DFT results

Compound; Symmetry; Case; observed; Theory; Remark; Result
cubic AlCuIr2; Fm-3m, No. 225; -; -; WC; -; "electronic density of states near the Fermi level (within about 0.2 eV) 0.967 states/eV per atom; mean carrier speed at the Fermi energy 3.760 10⁵ m/s"
YMgGa; P63mc; at 4 GPa; -; LDA (VWN); -; electronic density of states near the Fermi level (within about 0.2 eV) 0.447 states/eV per atom
tetragonal Ga3Au4; I4/mmm, No. 139; at the lattice parameters of Au4Al3; -; DFT-PBEsol; -; electronic density of states near the Fermi level (within about 0.2 eV) 0.225 states/eV per atom
ZrPtPdZn; Imm2; on the lattice of ZrPtNiZn; -; DFT-r2SCAN; -; "electronic density of states near the Fermi level (within about 0.2 eV) 0.528 states/eV per atom; mean carrier speed at the Fermi energy 5.116 10⁵ m/s"
tetragonal AlMn; P4/mmm, No. 123; -; AlMn (τ, P4/mmm): ordered moment = 1.94 μB (for Mn); DFT-PBEsol; -; "electronic density of states near the Fermi level (within about 0.2 eV) 0.987 states/eV per atom; mean carrier speed at the Fermi energy 2.715 10⁵ m/s; spin polarization ratio near the Fermi energy -82.05 %; maximum atom-resolved spin moment 1.836 μ_B"
orthorhombic NbTi; Imma, No. 74; -; -; DFT-PBEsol; -; "electronic density of states near the Fermi level (within about 0.2 eV) 1.579 states/eV per atom; mean carrier speed at the Fermi energy 3.075 10⁵ m/s; Drude ħω_p (rms average over x, y and z) 5.457 eV; product of resistivity and electron mean free path, averaged over directions 6.149 10⁻¹⁶ Ω m²"
AgAl7; Pmmm; -; -; DFT-PBEsol; -; electronic density of states near the Fermi level (within about 0.2 eV) 0.404 states/eV per atom
tetragonal CoZnB; P4/nmm, No. 129; -; -; AM05; -; electronic density of states near the Fermi level (within about 0.2 eV) 0.231 states/eV per atom
tetragonal GaRh2CaSi; I4mm, No. 107; at a pressure of 5 GPa; -; DFT (LDA); -; electronic density of states near the Fermi level (within about 0.2 eV) 0.412 states/eV per atom
tetragonal TlRu2Sc3; P4/mmm, No. 123; -; -; DFT-r2SCAN; -; electronic density of states near the Fermi level (within about 0.2 eV) 0.446 states/eV per atom
tetragonal RuMgAs; P4/nmm, No. 129; -; -; r2SCAN+SOC; -; electronic density of states near the Fermi level (within about 0.2 eV) 0.548 states/eV per atom
orthorhombic SnGaAu2Sr; Imm2, No. 44; -; -; DFT-r2SCAN; -; electronic density of states near the Fermi level (within about 0.2 eV) 0.444 states/eV per atom
TaTiZnGa; I-4m2; -; -; HSE03+SOC; -; "electronic density of states near the Fermi level (within about 0.2 eV) 0.502 states/eV per atom; mean carrier speed at the Fermi energy 4.825 10⁵ m/s"
orthorhombic Sn2PtCdO6; Cmmm, No. 65; at a pressure of 6 GPa; -; OFR2; -; electronic density of states near the Fermi level (within about 0.2 eV) 0.067 states/eV per atom
La3GaC; Pm-3m; on the lattice of Gd3GaC; -; HSE03; -; electronic density of states near the Fermi level (within about 0.2 eV) 0.575 states/eV per atom
Bi2Sc2AlN5; R3m; -; -; BEEF-vdW; -; electronic density of states near the Fermi level (within about 0.2 eV) 0.160 states/eV per atom
rhombohedral V3C2; R-3c, No. 167; -; -; r2SCAN+SOC; -; electronic density of states near the Fermi level (within about 0.2 eV) 0.635 states/eV per atom
rhombohedral GaCr2C; R3m, No. 160; -; -; DFT (LDA); -; "electronic density of states near the Fermi level (within about 0.2 eV) 0.740 states/eV per atom; mean carrier speed at the Fermi energy 2.761 10⁵ m/s"
tetragonal Mo4W5; I4/mmm, No. 139; -3% (100) biaxial strain; -; DFT (LDA); -; electronic density of states near the Fermi level (within about 0.2 eV) 0.559 states/eV per atom
ZnYScAl; F-43m; -; -; HISS; -; "electronic density of states near the Fermi level (within about 0.2 eV) 0.420 states/eV per atom; mean carrier speed at the Fermi energy 5.209 10⁵ m/s; Voigt–Reuss–Hill shear modulus 51.30 GPa; polycrystalline Young's modulus (Hill) 124.9 GPa; single-crystal elastic constant C11 107.3 GPa; single-crystal elastic constant C12 56.73 GPa"
hexagonal WN; P-62m, No. 189; -; -; HISS; -; electronic density of states near the Fermi level (within about 0.2 eV) 0.600 states/eV per atom
hexagonal ordered CaCuSi0.5Ge0.5; P-6m2, No. 187; -; -; PBEsol+SOC; -; electronic density of states near the Fermi level (within about 0.2 eV) 0.804 states/eV per atom
orthorhombic AgTi; Pmma, No. 51; -; -; DFT (LDA); -; "electronic density of states near the Fermi level (within about 0.2 eV) 1.359 states/eV per atom; mean carrier speed at the Fermi energy 2.412 10⁵ m/s; spin polarization ratio near the Fermi energy -7.99 %; maximum atom-resolved spin moment 0.375 μ_B"
trigonal Al3PN2; P3m1, No. 156; -; -; DFT-PBEsol; -; "electronic density of states near the Fermi level (within about 0.2 eV) 0.124 states/eV per atom; Voigt–Reuss–Hill shear modulus 54.74 GPa; polycrystalline Young's modulus (Hill) 143.8 GPa; single-crystal elastic constant C11 193.6 GPa; single-crystal elastic constant C12 65.02 GPa; single-crystal elastic constant C13 92.55 GPa"
cubic Cu7V; Fm-3m, No. 225; -; -; DFT-HSE06; -; "electronic density of states near the Fermi level (within about 0.2 eV) 0.324 states/eV per atom; spin polarization ratio near the Fermi energy -8.26 %; Voigt–Reuss–Hill shear modulus 44.82 GPa; polycrystalline Young's modulus (Hill) 119.5 GPa; single-crystal elastic constant C11 147.4 GPa; single-crystal elastic constant C12 104.6 GPa"
rhombohedral AlInNSb; R3m, No. 160; -; -; rev-vdW-DF2; -; electronic density of states near the Fermi level (within about 0.2 eV) 0.408 states/eV per atom
cubic PdTa3; Pm-3n, No. 223; -; -; DFT-r2SCAN; -; electronic density of states near the Fermi level (within about 0.2 eV) 1.006 states/eV per atom
BaAgIn2Ge; Imm2; on the lattice of BaMgIn2Ge; -; DFT-HSE06; -; electronic density of states near the Fermi level (within about 0.2 eV) 0.260 states/eV per atom
orthorhombic AlAuInSc; Pmmm, No. 47; -; -; DFT-r2SCAN; -; electronic density of states near the Fermi level (within about 0.2 eV) 0.398 states/eV per atom
trigonal PtB; P-3m1, No. 164; -; -; DFT-PBEsol; -; "electronic density of states near the Fermi level (within about 0.2 eV) 0.090 states/eV per atom; Voigt–Reuss–Hill shear modulus 76.45 GPa; polycrystalline Young's modulus (Hill) 206.3 GPa; single-crystal elastic constant C11 297.6 GPa; single-crystal elastic constant C12 189.1 GPa; single-crystal elastic constant C13 160.2 GPa"
eta-Sn4Au; Ccce, No. 68; ε_biax = +1.6% in the (010) plane, all other strains zero; -; DFT-PBEsol; -; "electronic density of states near the Fermi level (within about 0.2 eV) 0.469 states/eV per atom; energy difference ΔE with respect to the unstrained lattice 5.258 meV per atom; average of the two in-plane principal stresses (tension taken as positive) 2.047 GPa"
hexagonal CuSrSi; P63/mmc, No. 194; -; -; r2SCAN+SOC; doubtful: the average over energy may be far from the value at the Fermi level itself, and can even change the other way; electronic density of states near the Fermi level (within about 0.2 eV) 0.642 states/eV per atom